First-principles data

We ran r2SCAN on Al<sub>5</sub>Cu<sub>4</sub>Rh (#12) (+4.5% biaxial strain in the (010) plane) and found that its lattice constant a is 12.63 Å, its lattice constant b is 3.907 Å, its lattice constant c is 7.099 Å, its density is 5.550 g/cm³, its mean distance to the nearest neighbour is 2.511 Å and its shortest distance from Cu to its first shell of neighbours is 2.498 Å.
We ran PBEsol on FeSn4 (P4/mcc) and found that its lattice constant a is 6.112 Å, its lattice constant c is 5.882 Å, its density is 8.020 g/cm³ and its mean distance to the nearest neighbour is 2.669 Å.
We ran r2SCAN on KNb<sub>2</sub>O<sub>6</sub>Y (#121) and found that its lattice constant a is 5.577 Å, its lattice constant c is 8.071 Å, its density is 5.422 g/cm³ and its mean distance to the nearest neighbour is 2.125 Å.
We ran r2SCAN on Mn<sub>2</sub>W (#227) and found that its lattice constant a is 6.633 Å, its density is 13.37 g/cm³ and its mean distance to the nearest neighbour is 2.480 Å.
When Ta2Pt9Ni (P4/mmm) is calculated with PBEsol, the lattice constant a is 3.924 Å, the lattice constant c is 11.65 Å, the density is 20.14 g/cm³ and the mean distance to the nearest neighbour is 2.722 Å.
When NbS<sub>4</sub>Ta (#164) (+2% biaxial strain in the (0001) plane) is calculated with r2SCAN+D3(BJ), the lattice constant a is 3.392 Å, the lattice constant c is 23.91 Å, the density is 5.606 g/cm³, the mean distance to the nearest neighbour is 2.486 Å, the shortest distance from Ta to its first shell of neighbours is 2.485 Å and the longest distance from Ta to its first shell of neighbours is 2.486 Å.
When Al<sub>5</sub>AsIn<sub>2</sub>P<sub>6</sub> (#160) (+1.5% biaxial strain in the (11-20) plane) is calculated with HSE06, the lattice constant a is 4.010 Å, the lattice constant c is 69.22 Å, the density is 3.271 g/cm³, the mean distance to the nearest neighbour is 2.411 Å, the shortest distance from As to its first shell of neighbours is 2.450 Å and the longest distance from As to its first shell of neighbours is 2.657 Å.
When Mg3Cu4Al (I4/mmm) is calculated with r2SCAN, the lattice constant a is 4.347 Å, the lattice constant c is 12.27 Å, the density is 5.071 g/cm³ and the mean distance to the nearest neighbour is 2.626 Å.
When Ge<sub>2</sub>STe (#160) is calculated with PBEsol, the lattice constant a is 3.970 Å, the lattice constant c is 19.70 Å, the density is 5.650 g/cm³, the mean distance to the nearest neighbour is 2.705 Å, the shortest distance from Te to its first shell of neighbours is 2.809 Å and the longest distance from Te to its first shell of neighbours is 3.047 Å.
We ran r2SCAN on Ca2Pd3AgGa4 (P-4m2) and found that its lattice constant a is 4.190 Å, its lattice constant c is 10.91 Å, its density is 6.816 g/cm³, its mean distance to the nearest neighbour is 2.663 Å, its shortest distance from Ga to its first shell of neighbours is 2.496 Å and its longest distance from Ga to its first shell of neighbours is 2.575 Å.
When O<sub>5</sub>SeSn (#15) (at 6 GPa) is calculated with r2SCAN, the lattice constant a is 6.742 Å, the lattice constant b is 8.450 Å, the lattice constant c is 7.013 Å, the density is 5.008 g/cm³, the mean distance to the nearest neighbour is 1.725 Å and the shortest distance from Sn to its first shell of neighbours is 1.920 Å.
When CoGeRhTi (#160) (-0.8% biaxial strain in the (0001) plane) is calculated with PBEsol, the lattice constant a is 4.173 Å, the lattice constant c is 10.34 Å, the density is 9.019 g/cm³, the mean distance to the nearest neighbour is 2.556 Å, the shortest distance from Co to its first shell of neighbours is 2.552 Å and the longest distance from Co to its first shell of neighbours is 2.605 Å.
When B2 WMo (Pm-3m) is calculated with r2SCAN, the lattice constant a is 3.163 Å, the density is 14.68 g/cm³, the mean distance to the nearest neighbour is 2.739 Å, the shortest distance from W to its first shell of neighbours is 2.739 Å and the longest distance from W to its first shell of neighbours is 2.739 Å.
When Ni<sub>3</sub>PtSi<sub>4</sub>Zr<sub>2</sub> (#115) is calculated with r2SCAN, the lattice constant a is 3.885 Å, the lattice constant c is 9.347 Å, the density is 7.838 g/cm³ and the mean distance to the nearest neighbour is 2.391 Å.
When Al<sub>4</sub>Co<sub>4</sub>TaTi<sub>3</sub> (#25) is calculated with PBEsol, the lattice constant a is 3.651 Å, the lattice constant b is 3.711 Å, the lattice constant c is 11.91 Å, the density is 6.873 g/cm³ and the mean distance to the nearest neighbour is 2.603 Å.
We ran r2SCAN+rVV10 on HgPbSe<sub>2</sub> (#38) (at 2 GPa) and found that its lattice constant a is 4.334 Å, its lattice constant b is 3.964 Å, its lattice constant c is 11.69 Å, its density is 9.353 g/cm³, its mean distance to the nearest neighbour is 2.822 Å and its shortest distance from Se to its first shell of neighbours is 2.702 Å.
We ran r2SCAN on Mn<sub>8</sub>Sn (#139) (+2% uniaxial strain along [001]) and found that its lattice constant a is 7.563 Å, its lattice constant c is 3.656 Å, its density is 8.865 g/cm³, its mean distance to the nearest neighbour is 2.313 Å, its shortest distance from Mn to its first shell of neighbours is 2.261 Å and its longest distance from Mn to its first shell of neighbours is 2.816 Å.
We ran HSE06+D3 on S<sub>2</sub>Se<sub>2</sub>Te<sub>2</sub>W<sub>3</sub> (#156) (at 0.5 GPa) and found that its lattice constant a is 3.290 Å, its lattice constant c is 20.21 Å, its density is 9.016 g/cm³, its mean distance to the nearest neighbour is 2.506 Å, its shortest distance from W to its first shell of neighbours is 2.407 Å and its longest distance from W to its first shell of neighbours is 2.688 Å.
We ran PBEsol on NiTa<sub>2</sub>W<sub>3</sub> (#5) (at 8 GPa) and found that its lattice constant a is 5.149 Å, its lattice constant b is 8.260 Å, its lattice constant c is 4.806 Å, its density is 17.59 g/cm³ and its mean distance to the nearest neighbour is 2.640 Å.
We ran r2SCAN on PbTi<sub>5</sub> (#65) (-0.5% biaxial strain in the (001) plane) and found that its lattice constant a is 4.078 Å, its lattice constant b is 13.17 Å, its lattice constant c is 4.060 Å, its density is 6.802 g/cm³, its mean distance to the nearest neighbour is 2.853 Å and its shortest distance from Ti to its first shell of neighbours is 2.836 Å.
When GaInO<sub>6</sub>Sc<sub>2</sub> (#146) (+0.75% uniaxial strain along [11-20]) is calculated with r2SCAN, the lattice constant a is 5.299 Å, the lattice constant c is 14.17 Å, the density is 5.325 g/cm³, the mean distance to the nearest neighbour is 2.029 Å, the shortest distance from Sc to its first shell of neighbours is 2.056 Å and the longest distance from Sc to its first shell of neighbours is 2.203 Å.
When AsIn<sub>6</sub>N<sub>5</sub> (#157) (-1.6% uniaxial strain along [11-20]) is calculated with r2SCAN, the lattice constant a is 6.361 Å, the lattice constant c is 5.956 Å, the density is 6.712 g/cm³, the mean distance to the nearest neighbour is 2.196 Å, the shortest distance from As to its first shell of neighbours is 2.557 Å and the longest distance from As to its first shell of neighbours is 2.605 Å.
We ran HSE06 on GaIn<sub>3</sub>N<sub>4</sub> (#166) (at 5 GPa) and found that its lattice constant a is 3.184 Å, its lattice constant c is 31.29 Å, its density is 8.528 g/cm³, its mean distance to the nearest neighbour is 2.237 Å, its shortest distance from N to its first shell of neighbours is 2.168 Å and its longest distance from N to its first shell of neighbours is 2.293 Å.
When Al<sub>5</sub>CoNi<sub>4</sub> (#156) (at 4 GPa) is calculated with PBEsol, the lattice constant a is 2.683 Å, the lattice constant c is 19.50 Å, the density is 5.858 g/cm³, the mean distance to the nearest neighbour is 2.403 Å, the shortest distance from Ni to its first shell of neighbours is 2.385 Å and the longest distance from Ni to its first shell of neighbours is 2.683 Å.